Simulation summary

- non-polar orthorhombic (Pbcn) Hf0.5Zr0.5O2 with Ce on 6.25% of the cation sites, clamped to the polar phase's (001) plane at -2% biaxial strain, in its own lowest orientation, one quasi-random Hf15Zr15Ce2O64 cell: r2SCAN+rVV10 mean net Bader charge of Ce 2.43 e, mean net Bader charge of Hf 2.73 e, mean net Bader charge of Zr 2.70 e, mean net Bader charge of O -1.35 e